DFT results

Calculations on an O atom (bonded to 1 In and 2 Ga; 2.74 Å from the defect) at interstitial H (charge -1; as H on metal; nearest metals Ga at 1.6 Å, Ga at 2.3 Å, In at 2.5 Å, Ga at 3.0 Å and Ga at 3.2 Å) in InGaZnO4 (amorphous, quench rate = 270 K/ps) with DFT-r2SCAN (remark: such values missed their lab check; a learned potential made the glass; usually not the lowest form at this charge) yield a C_Q (e²qQ/h) of ¹⁷O of 4.08 MHz and an asymmetry ηQ of the quadrupole coupling tensor of 0.32.